{"formula": "fcc Pd", "case": "(001) surface plane, 11.7 Å thin film", "experiment": "Pd (fcc, Fm-3m): mean surface energy 2.1 J/m²", "xc": "GGA-PBE", "remark": "doubtful: it includes the strain energy of another functional's geometry", "surface energy γ [J/m2]": 1.56}
{"formula": "monoclinic Ti3CN2", "sg": "C2/m", "case": "(100) surface plane, 9.0 Å thin film", "xc": "r²SCAN", "surface energy γ [J/m2]": 3.53}
{"formula": "TiNbN2", "sg": "I41/amd", "case": "(001) surface, 8.6 Å film", "xc": "GGA-PBEsol", "surface energy γ [J/m2]": 1.50}
{"formula": "α-Fe", "case": "(001) surface plane, 4.3 Å thin film", "experiment": "Fe (Im-3m): mean surface energy 2.1 J/m² (generally measured just below the melting point)", "xc": "GGA-PBE", "surface energy γ [J/m2]": 2.46}
{"formula": "tetragonal Cu2Co", "sg": "I4/mmm", "case": "(001) surface plane, 11.0 Å thin film", "xc": "MEAM (force field)", "surface energy γ [J/m2]": 1.39}
{"formula": "ZrHfO4", "sg": "Pmmn", "case": "(010) surface, 7.1 Å film", "xc": "MACE-MPA-0 (machine-learned potential)", "surface energy γ [J/m2]": 0.88}
{"formula": "rhombohedral Ti2CN", "sg": "R-3m", "case": "(10-10) surface plane, 3.5 Å thin film", "xc": "PW91", "remark": "doubtful: it includes the strain energy of another functional's geometry", "surface energy γ [J/m2]": 2.79}
{"formula": "tetragonal Au4V", "sg": "I4/m", "case": "(110) surface plane, 4.6 Å thin film", "xc": "GGA-PBEsol", "remark": "doubtful: it includes the strain energy of another functional's geometry", "surface energy γ [J/m2]": 1.63}
{"formula": "tetragonal Ni2CaAs2", "sg": "I4/mmm", "case": "(100) surface plane, 8.2 Å thin film", "xc": "PW91", "remark": "doubtful: it includes the strain energy of another functional's geometry", "surface energy γ [J/m2]": 0.91}
{"formula": "tetragonal Ru2LaP2", "sg": "I4/mmm", "case": "(101) surface plane, 3.8 Å thin film", "xc": "PET-OMat-S (machine-learned potential)", "surface energy γ [J/m2]": 1.49}
{"formula": "cubic ZrN", "case": "(001) surface plane, 11.4 Å thin film", "xc": "PW91", "remark": "doubtful: it includes the strain energy of another functional's geometry", "surface energy γ [J/m2]": 1.36}
{"formula": "orthorhombic PtF4", "sg": "Fdd2", "case": "(110) surface plane, 13.5 Å thin film", "xc": "GGA-PBE", "surface energy γ [J/m2]": 0.62}
{"formula": "rock-salt TiC", "sg": "Fm-3m", "case": "(001) surface, 6.4 Å film", "experiment": "TiC (Fm-3m): mean surface energy 1.19 J/m² (polycrystal)", "xc": "GGA-PBEsol", "surface energy γ [J/m2]": 1.93}
{"formula": "orthorhombic Sn4Pt", "sg": "Ccce", "case": "(001) surface plane, 9.8 Å thin film", "xc": "PET-OMat-S (machine-learned potential)", "surface energy γ [J/m2]": 0.54}
{"formula": "NbNiSi", "sg": "F-43m", "case": "(110) surface, 10.0 Å film", "xc": "PET-OMat-S (machine-learned potential)", "surface energy γ [J/m2]": 1.80}
{"formula": "monoclinic Ge2Sb2Te5", "sg": "Cm", "case": "(010) surface plane, 12.2 Å thin film", "xc": "WC", "remark": "doubtful: it includes the strain energy of another functional's geometry", "surface energy γ [J/m2]": 0.27}
{"formula": "Mg2SnSiN4", "sg": "I-4", "case": "(100) surface, 4.7 Å film", "xc": "GGA-PBE", "surface energy γ [J/m2]": 1.54}
{"formula": "rhombohedral VTiC2", "sg": "R-3m", "case": "(10-10) surface plane, 4.3 Å thin film", "xc": "LDA", "remark": "doubtful: it includes the strain energy of another functional's geometry", "surface energy γ [J/m2]": 4.51}
{"formula": "rhombohedral IrRu", "sg": "R-3m", "case": "(11-20) surface plane, 6.7 Å thin film", "xc": "GGA-PBEsol", "surface energy γ [J/m2]": 3.40}
{"formula": "orthorhombic Ta3N5", "case": "(001) surface plane, 10.3 Å thin film", "xc": "r²SCAN", "remark": "doubtful: it includes the strain energy of another functional's geometry", "surface energy γ [J/m2]": 1.86}
{"formula": "C49-TiSi2", "case": "(001) surface plane, 7.1 Å thin film", "xc": "GGA-PBEsol", "surface energy γ [J/m2]": 1.86}
{"formula": "L12-ordered PtFe3", "case": "(111) surface plane, 6.4 Å thin film", "xc": "PW91", "remark": "doubtful: it includes the strain energy of another functional's geometry", "surface energy γ [J/m2]": 2.07}
{"formula": "hexagonal OsMo", "sg": "P-6m2", "case": "(11-20) surface plane, 5.5 Å thin film", "xc": "PET-OMAD-S (machine-learned potential)", "surface energy γ [J/m2]": 3.13}
{"formula": "hexagonal BaSi2", "sg": "P6/mmm", "case": "(11-20) surface plane, 12.3 Å thin film", "xc": "GGA-PBE", "remark": "doubtful: it includes the strain energy of another functional's geometry", "surface energy γ [J/m2]": 0.27}
{"formula": "cubic HgBa", "sg": "Pm-3m", "case": "(110) surface plane, 17.3 Å thin film", "xc": "LDA", "remark": "doubtful: it includes the strain energy of another functional's geometry", "surface energy γ [J/m2]": 0.55}
{"formula": "MgO", "sg": "Fm-3m", "case": "(110) surface, 14.9 Å film", "experiment": "MgO (Fm-3m): mean surface energy 1 J/m² (298 K, in vacuum)", "xc": "GGA-PBEsol", "remark": "doubtful: it includes the strain energy of another functional's geometry", "surface energy γ [J/m2]": 2.36}
{"formula": "cubic PbGe", "sg": "F-43m", "case": "(110) surface plane, 18.2 Å thin film", "xc": "PET-OMAD-S (machine-learned potential)", "surface energy γ [J/m2]": 0.59}
{"formula": "Ge2N2O", "sg": "Cmc21", "case": "(010) surface, 8.7 Å film", "xc": "GGA-PBEsol", "surface energy γ [J/m2]": 1.62}
{"formula": "delta′-NbN", "sg": "P63/mmc", "case": "(10-10) surface, 10.3 Å film", "xc": "GGA-PBE", "surface energy γ [J/m2]": 2.22}
{"formula": "trigonal In2YN3", "sg": "P-3m1", "case": "(10-10) surface plane, 11.8 Å thin film", "xc": "PET-MAD-S 1.6 (machine-learned potential)", "surface energy γ [J/m2]": 2.55}
{"formula": "scheelite-type ZrGeO4", "case": "(001) surface plane, 5.3 Å thin film", "xc": "SevenNet-l3i5 (machine-learned potential)", "surface energy γ [J/m2]": 0.86}
{"formula": "rhombohedral NaKI2", "sg": "R-3m", "case": "(11-20) surface plane, 9.4 Å thin film", "xc": "GGA-PBE", "remark": "doubtful: it includes the strain energy of another functional's geometry", "surface energy γ [J/m2]": 0.15}